Simulation summary

compound  space group  case  theory  remark  result
SrLa  P-3m1, #164  -  r²SCAN-L  doubtful  average band velocity magnitude at E_F 1.837 10⁵ m/s
CuGaTeS  Cc, #9  -  r²SCAN+rVV10+SOC  -  ΔH_f -0.50 eV atom⁻¹
HfSi2Ge3N8  C2/m, #12  -  HSE06  -  calculated bandgap energy 2.41 eV
MoN2  P-6m2  -  DD-RSH-CAM  -  calculated smallest direct gap 1.590 eV
Ba2SrSO6  Fm-3m, #225  -  HSE06  -  ΔH_f -2.19 eV atom⁻¹
Ga5PAs3Sb  R3m, #160  +1.5% uniaxial strain along [11-20]  HISS  -  calculated smallest direct gap 0.818 eV; E_strained − E_unstrained 2.227 meV atom⁻¹; stress along the uniaxial loading direction (positive for tension) 1.996 GPa
Ge2As2Te5  P-3m1, #164  -  HSE06  -  calculated bandgap energy 0.51 eV
AuGeAs2  C2/m, #12  +1.5% biaxial strain in the (010) plane, other dimensions held  MVS  -  DOS near E_F (about ±0.2 eV) 0.306 states/eV per atom; average band velocity magnitude at E_F 9.157 10⁵ m/s
Ta2WSiC4  P3m1, #156  -1.6% biaxial strain in the (0001) plane  HSE06  -  volume per atom 12.5 A^3/atom
Cd2Be2SSe3  P3m1, #156  -  LAK  -  harmonic mean of the directional hole effective masses 0.492 m₀
La2GaFeO6  R-3  -  LDA  not the ground state  calculated bandgap energy 0.42 eV
Nb2VS3  R32, #155  -  r2SCAN  -  volume per atom 14.9 A^3/atom